{"formula": "molybdenum (Mo)", "sg": "Im-3m", "case": "Cl-F pair (Cl on Mo's site and F off-centre on a vacant Mo site), cell with 108 lattice sites, actual separation 3.09 Å, nominal site separation 4.46 Å, 3 bridging host atoms, F 5-fold coordinated to Mo", "xc": "DFT-r2SCAN", "closest F-Mo contact [angstrom]": 2.17, "distance of the fluorine atom from its nominal lattice position [angstrom]": 1.10}